Calculations on Al on Zr's site next to Y on Zr's site in monoclinic ZrO2 in P21/c (charge -1, spin 1/2, about C1 symmetry, nucleus: Zr with 7 O at 2.03 to 2.33 Å, 3.72 Å from the atom with the most spin) with r2SCAN on HSE06 geometries (remark: this charge is never the stable one) yield a CQ(⁹¹Zr) of -28.2 MHz and an atomic spin population (Voronoi partitioning) of -0.001 electrons.